DFT results

r²SCAN run on 2D SiTe (monolayer, SnS prototype), in a form with the polar displacement along the diagonal, on its own relaxed lattice (remark: not checked against measurements; the gap closes away from the polar form, so it's sensitive to the k-mesh; the gap closes, so it's sensitive to the k-mesh) finished: total energy minus that of the polar form = 44.08 meV per 4-atom cell
r²SCAN run on 2D SiSe (monolayer, SnS prototype), in a form with the polar displacement along the diagonal, on its own relaxed lattice (remark: not checked against measurements; the gap closes away from the polar form, so it's sensitive to the k-mesh; the gap closes, so it's sensitive to the k-mesh) finished: total energy minus that of the polar form = 220.55 meV per 4-atom cell
LDA run on SnS-type PbGeSSe monolayer with an upper Ge–Se sublayer and a lower Pb–S sublayer, in a form with no polar shift, on the polar form's lattice (remark: not checked against measurements) finished: total energy minus that of the polar form = 25.45 meV per 4-atom cell